HSE06 on r2SCAN geometries predicts that a Ga atom (bonded to 5 O at 1.91 to 2.00 Å) in non-crystalline In-Ga oxide of metal composition In:Ga = 1:2 (defect-free quenched configuration #6) (remark: such values missed their lab check; a learned potential made the glass) has a nuclear quadrupole coupling constant C_Q of ⁷¹Ga of -16.9 MHz.
HSE06 on r2SCAN geometries predicts that a Ga atom (bonded to 5 O; 3.92 Å from the defect) at an O vacancy (charge 0; the missing O was bonded to 1 In, 2 Ga and 1 Zn; nearest metals Ga at 1.5 Å, Zn at 1.7 Å, Ga at 2.3 Å, In at 2.3 Å and Ga at 3.5 Å) in amorphous In-Ga-Zn-O (In:Ga:Zn = 1:4:1) (remark: such values missed their lab check; a learned potential made the glass) has a nuclear quadrupole coupling constant C_Q of ⁷¹Ga of 15.7 MHz.
HSE06 on r2SCAN geometries gives a Ga atom (bonded to 4 O at 1.80 to 1.88 Å) (the higher in coupling of 2 such) in non-crystalline In-Ga oxide of metal composition In:Ga = 1:5 (defect-free quenched configuration #7) (remark: such values missed their lab check; a learned potential made the glass) a nuclear quadrupole coupling constant C_Q of ⁷¹Ga of -20.6 MHz.
HSE06 on r2SCAN geometries predicts that a Ga atom (bonded to 4 O; 3.98 Å from the defect) (the lower in coupling of 2 such) at an O vacancy (charge 0; the missing O was bonded to 1 In and 2 Ga; nearest metals Ga at 1.5 Å, Ga at 1.7 Å, In at 2.3 Å, In at 3.5 Å and In at 3.6 Å) in amorphous In-Ga oxide (In:Ga = 1:1) (remark: such values missed their lab check; a learned potential made the glass) has a nuclear quadrupole coupling constant C_Q of ⁷¹Ga of -26.1 MHz.
r2SCAN meta-GGA gives a Ga atom (bonded to 6 O; 3.53 Å from the defect) at an O vacancy (charge 0; the missing O was bonded to 3 Ga and 1 Zn; nearest metals Ga at 1.6 Å, Ga at 1.8 Å, Ga at 2.1 Å, Zn at 2.7 Å and Ga at 3.5 Å) in non-crystalline Ga-Zn oxide of metal composition Ga:Zn = 5:1 (remark: such values missed their lab check; a learned potential made the glass) a nuclear quadrupole coupling constant C_Q of ⁷¹Ga of 13.6 MHz and an electric field gradient asymmetry parameter of 0.47.
r2SCAN meta-GGA predicts that a Ga atom (neighbours O at 1.81, 1.81, 1.82 and 2.00 Å; nearest metal Ga at 2.76 Å; 2.07 Å from the defect) at an O vacancy (charge +2; the missing O was bonded to 2 Ga and 1 Zn; nearest metals Ga at 2.1 Å, Zn at 2.1 Å, Ga at 2.5 Å, Zn at 2.8 Å and Ga at 3.1 Å) in non-crystalline Ga-Zn oxide of metal composition Ga:Zn = 2:1 (remark: such values missed their lab check; a learned potential made the glass; includes a lasting rearrangement of the glass) has a nuclear quadrupole coupling constant C_Q of ⁷¹Ga of 40.8 MHz and an electric field gradient asymmetry parameter of 0.39.
HSE06 on r2SCAN geometries predicts that a Ga atom (bonded to 4 O; 2.76 Å from the defect) at an O vacancy with one H 2.1 Å away (charge -1; as H on metal; the missing O was bonded to 3 Ga; the metals nearest to the vacant site are Ga at 1.4 Å, Ga at 1.6 Å, Ga at 2.2 Å, Ga at 3.2 Å and Ga at 3.6 Å) in non-crystalline Ga2O3 (remark: such values missed their lab check; a learned potential made the glass; metals trap two of the electrons; the sign means little, as η is near 1) has a nuclear quadrupole coupling constant C_Q of ⁷¹Ga of 19.6 MHz.